Calculated properties

| Compound | Symmetry | System | Method | Remark | Result |
|---|---|---|---|---|---|
| non-crystalline Ga-Zn oxide of metal composition Ga:Zn = 1:1 | - | Ga atom (bonded to 4 O; 3.33 Å from the defect) at an O vacancy holding one H (charge +1; as H on metal; the missing O was bonded to 2 Ga and 1 Zn; nearest metals Zn at 1.9 Å, Ga at 2.0 Å, Ga at 3.1 Å, Zn at 3.3 Å and Zn at 3.5 Å) | LAK on r2SCAN geometries | such values missed their lab check; a learned potential made the glass | quadrupole coupling C_Q of ⁷¹Ga -19.9 MHz |
| amorphous-phase HfF4 | - | ligand transfer F* + SOCl2 → Cl* + SOFCl, which hands Cl to a top Hf atom (originally bonded to 6 F), 1.39 nm² surface cell | transition-state theory on rev-vdW-DF2//r2SCAN+rVV10 | r2SCAN+rVV10 missed its lab check on barriers; a lower path may exist; one site of one small amorphous model; the barrier may be largely the molecule's release from another site; the products lie above the transition state | log10 of the rate of crossing the barrier in s⁻¹ (from the gas at 1 Torr, per free site, 150 °C) -0.9; log10 of the rate of crossing the barrier in s⁻¹ (from the gas at 1 Torr, per free site, 250 °C) -0.7; log10 of the rate of crossing the barrier in s⁻¹ (from the gas at 1 Torr, per free site, 350 °C) -0.5; log10 of the rate constant of crossing the barrier in s⁻¹ (from the adsorbed state, 150 °C) 3.2; log10 of the rate constant of crossing the barrier in s⁻¹ (from the adsorbed state, 250 °C) 5.0; log10 of the rate constant of crossing the barrier in s⁻¹ (from the adsorbed state, 350 °C) 6.2 |
| single interstitial Y atom in a-W39Si23N38 | - | geometry-optimized from the largest cavities, site average | PBEsol on r2SCAN geometries | the same calculation in r2SCAN missed its lab check; a learned potential made the glass; an estimate, as the glass settled further at some sites; a lower path may be missing; the glass settled further at some sites; single hops understate the barrier to diffusion | solution energy at the easiest hop's saddle (against bulk Y) 0.04 eV |
| Ge(100)-p(2×2) (clean, buckled dimers) | - | C atom (bonded to H and 2 C; C-C 1.36 to 1.48 Å) of intact adsorbed Pt(MeCp)Me3, coverage 0.78 × 10¹⁴ cm⁻² | r2SCAN ΔSCF on r2SCAN+rVV10 geometries | not checked against measurements; partly dissociated, with a bond stretched by over 18%; at best metastable, as a reacted form is lower | initial-state part of the C 1s shift (relative to C bonded to H, 2 C and Pt in gaseous Pt(MeCp)Me3, 1.43, 1.43 and 2.33 Å from its heavy neighbours) 0.63 eV |
| α-cristobalite SiO2(101) with 4.9 single silanols per nm² | - | band of the Si-O stretch of OH bonded to Si (mixed with the motion of the slab's own bonds; 4 modes per cell) at the reacting site after the step O-H* + SiMe3Cl → O-SiMe2Cl* + CH4, 1.6 nm² cell | r2SCAN+rVV10 | such values missed their lab check in r2SCAN+rVV10; the product may have lower forms | harmonic wavenumber of the band's lowest mode 951 cm-1; harmonic wavenumber of the band's highest mode 979 cm-1; harmonic wavenumber (as seen by a field normal to the surface) 976 cm-1; harmonic wavenumber (as seen by a field parallel to the surface) 969 cm-1 |
| coherently strained Si0.5Ge0.5 on (001) silicon | - | Si atom (bonded to 3 Si at 2.35 to 2.42 Å; 3.5 Å from the defect's centre; 3.4 Å into the Si from the interface) at a Si vacancy (charge -2; 3.4 Å into the Si from the interface) in a stack | r2SCAN ΔSCF on HSE06 geometries | atoms' shifts narrowly missed their lab check; one small model of the interface; the frozen core made Si's shifts 12% too large in test molecules; includes this model's interface dipole | core-level Si 2p binding-energy shift (relative to the mean line inside the Si0.5Ge0.5 without the defect) -0.90 eV |
| the gas-phase silylation Ta(CH3O)5 + Si2H6 → Ta(CH3O)4(SiH3) + SiH3OCH3 | - | - | PBE0-D3(BJ)//ωB97X-D3(BJ) | not checked against measurements | reaction enthalpy at 298 K 39.6 kJ/mol |
| ferroelectric lithium tantalate | R3c | Fe_{i} center | r2SCAN with HSE06 band edges | a lower state may be missing; the guest may have taken a host atom's site | zero phonon line (hole capture at charge +2) 3.29 eV; relaxation energy (hole capture at charge +2) 0.93 eV; mean phonon energy (hole capture at charge +2) 69 meV; lower bound on the Huang Rhys factor (hole capture at charge +2) 13.5; classical barrier to nonradiative capture (hole capture at charge +2) 1.50 eV; emission width at 300 K (hole capture at charge +2) 0.64 eV |
| cubic titanium nitride | Fm-3m | Ir_{N} center, chemical-potential range limited by precipitation of the pure elements or by vacancies forming spontaneously, without other compounds as competing phases | PBEsol on r2SCAN geometries | not checked against measurements | solution energy (Ti-rich, Ir from bulk Ir) 5.19 eV; solution energy (N-rich, Ir from bulk Ir) 7.73 eV |
| O_i near the a-Al2O3/a-In3GaZn2O8 interface | - | 3.6 Å into the amorphous Al2O3 from interface 1, bonded to 1 Al + 1 In + 1 O at charge +1, bonded to 3 Al at charge -2 | HISS | one site in one model; not converged with the cell's size; its depth differs with its charge; the same calculation in HSE06 missed its lab check | effective correlation energy U (charge 0) 1.05 eV |
| MgO | Fm-3m | Pd on Mg's site, charge +2, no free-carrier scattering, 1e20 defects/cm³ | PBEsol (partly with r2SCAN force constants) + T-matrix and Boltzmann transport | the same calculation in r2SCAN missed its lab check on dopants that give free carriers | lattice thermal conductivity at 300 K (with only the defect's mass change) 44.3 W/(m K) |
| Ga2O3 (amorphous) | - | O atom (bonded to 3 Ga; 2.91 Å from the defect) at an O vacancy holding two H (charge +2; as one H on metal and a hydroxyl; the missing O was bonded to 3 Ga; nearest metals Ga at 1.7 Å, Ga at 2.1 Å, Ga at 2.9 Å, Ga at 3.3 Å and Ga at 3.4 Å) | HSE06 on r2SCAN geometries | such values missed their lab check; a learned potential made the glass | quadrupole coupling C_Q of ¹⁷O 6.45 MHz |
| polar orthorhombic hafnium oxide | Pca21 | Ta_{Hf}–Zr_{Hf} pair, charge 0, spin 1/2, about C1 symmetry, nucleus: Ta with 7 O at 2.02 to 2.26 Å, part of the defect and with the most spin | DD-PBE0 on HSE06 geometries | transition-metal guests' couplings missed their lab check; the electron may be partly the host's own; the orbital term is left out, and may be large; the isotropic part lacks core polarization | axial ¹⁸¹Ta hyperfine coupling b (A∥ = a + 2b) -75.1 MHz |
| cubic rocksalt (B1) AlN with calcium and tin substituting 4.17% and 4.17% of the cations, respectively | - | zero pressure, one Al44Ca2Sn2N48 SQS | LDA | the same calculation in HSE06 missed its lab check | computed band gap (counting any defect levels) 3.34 eV |
| 4H-SiC | P63mc | Mg on Si's site next to Si on C's site, on the quasi-cubic site of C and the quasi-cubic site of Si, net spin 1 μB at charge -1 and 0 μB at charge -2 | DD-r2SCAN + one-dimensional multiphonon theory with HSE06 coupling | the pair isn't bound at some charges; depends on where the coupling is taken; such values missed their lab check badly, and real capture can be far faster | direct multiphonon capture cross-section at 300 K (electron capture at charge -1) 1.8e-20 cm² |
| the transition state in the aqueous cleavage of the Ti-N bond of TiF3-NH2 (a cluster model of the oxidised surface of a nitride of Ti) by OH⁻ | - | 3 further explicit waters, etchant at 1 mol/L, hydrolysis; at this point: Ti-N breaks | ωB97M-V/SMD//B3LYP-D4 | - | Ti-N Wiberg bond order (bond to the leaving group) 0.07; intrinsic atomic orbital charge on the central Ti 1.48 e; intrinsic atomic orbital charge on the leaving N -0.85 e |
| reactant complex of the gas-phase silylation WH2Cp2 + Si2Cl6 → WH(SiCl3)Cp2 + SiHCl3 | - | spin multiplicity 1 | r2SCAN-D4//ωB97X-D3(BJ) | not checked against measurements | enthalpy at 298 K relative to the separated reactants -13.6 kJ/mol |
| non-crystalline In-Ga oxide of metal composition In:Ga = 1:2 | - | In atom (neighbours O at 2.09, 2.11, 2.11, 2.15 and 2.31 Å; nearest metal Ga at 3.09 Å; 4.06 Å from the defect) at an O vacancy holding one H (charge 0; as H on metal; the missing O was bonded to 2 In and 2 Ga; nearest metals Ga at 1.7 Å, Ga at 2.3 Å, In at 2.4 Å, In at 2.6 Å and Ga at 3.6 Å) | r2SCAN | a learned potential made the glass; it may ionize in a larger cell; this form is never the stable one in HSE06 | net s spin on the atom (in its PAW sphere) 0.004 electrons; net p spin on the atom (in its PAW sphere) 0.002 electrons; net d spin on the atom (in its PAW sphere) 0.001 electrons |
| amorphous indium silicon oxide (In:Si = 14:1 in atomic ratio) with interstitial hydrogen | - | total charge -1, r(H–In)₁ = 1.90 Å, r(H–In)₂ = 2.34 Å, r(H···O) = 2.50 Å to the nearest O | r2SCAN | a learned potential made the glass; this method's wavenumbers just missed their lab check | highest harmonic wavenumber of H 1160 cm-1; Bader charge of H -0.47 e |
| aqueous cleavage of the Ge-Si bond of Ge(OH)2-Si on an edge of a ten-atom cage cut from silicon and capped with H, as on a (100) face, with Si elsewhere (a cluster model of SiGe) by HF2⁻ | - | 1 M etchant, 3 more waters treated explicitly, associative channel | r2SCAN-D4/SMD//B3LYP-D4 | this method missed its lab check; ωB97M-V's barriers for Ge and SiGe are far above those from measured etch rates | Gibbs energy barrier at 25 °C (largest rise from the reactants or any minimum reached first) 98.9 kJ/mol; log10 of the Eyring rate per bond in s⁻¹ (25 °C, 1 mol/L of etchant) -4.5 |
| orthorhombic dinickel silicide | Pnma | vacancy-mediated Cr diffusion, substitutional on the Ni site, paired with a Ni vacancy, b < a < c setting | r2SCAN | - | Bader charge of Cr (at the transition state) 0.63 e; magnetic moment of Cr (at the transition state) 2.43 μB; relaxation volume (at the transition state) 2.7 Å³; shortest Cr-Si distance (at the transition state) 2.30 Å; shortest Cr-Ni distance (at the transition state) 2.54 Å |
| an antiparallel bilayer of CdI2-type ZnBr2 on HfSe2 in AbC BaC stacking | - | sites lettered from the bottom, anions in capitals, strained to a common lattice | HSE06 on r2SCAN+rVV10 geometries | not checked against measurements | valence band maximum relative to the vacuum above (at Γ) -6.025 eV; share of the valence band maximum on layer 1 from the bottom 100 %; share of the valence band maximum on layer 2 from the bottom 0.00 %; conduction band minimum relative to the vacuum above (at M) -4.783 eV; share of the conduction band minimum on layer 1 from the bottom 100 %; share of the conduction band minimum on layer 2 from the bottom 0.00 % |
| tetragonal AlInP2 | P-4m2 | Sb_{Al} center | r2SCAN with HSE06 band edges | - | zero phonon line (hole capture at charge 0) 1.27 eV; relaxation energy (hole capture at charge 0) 0.25 eV; mean phonon energy (hole capture at charge 0) 28 meV; classical barrier to nonradiative capture (hole capture at charge 0) 1.05 eV; emission width at 300 K (hole capture at charge 0) 0.28 eV |
| non-crystalline Ga-Zn oxide of metal composition Ga:Zn = 1:2 | - | Zn atom (bonded to 4 O at 1.86 to 2.21 Å), melt-quench model no. 4, without defects | r2SCAN | such values missed their lab check; a learned potential made the glass | quadrupole coupling C_Q of ⁶⁷Zn 44.4 MHz; field-gradient asymmetry η 0.69 |